Simulation summary

We ran strained cells' levels (r2SCAN, without spin-orbit coupling) on monoclinic sodium antimony disulfide (temperature: 300, bands: hse06, carriers: holes, doping: 19) and found that its deformation potential E_def of the valence band is 1.9 eV.

When corundum-type Ta2Mg4O9 (temperature: 300, bands: hse06, carriers: holes, doping: 19) is calculated with strained cells' levels (r2SCAN, without spin-orbit coupling), the deformation potential E_def of the valence band is 2.5 eV.

When ZnBe4S5 in Cm (temperature: 300, bands: hse06, carriers: holes, doping: 19) is calculated with strained cells' levels (r2SCAN, without spin-orbit coupling), the deformation potential E_def of the valence band is 3.3 eV.

When AlCuI4 in I-4 (temperature: 300, bands: hse06, carriers: holes, doping: 19) is calculated with strained cells' levels (r2SCAN, without spin-orbit coupling), the deformation potential E_def of the valence band is 0.6 eV.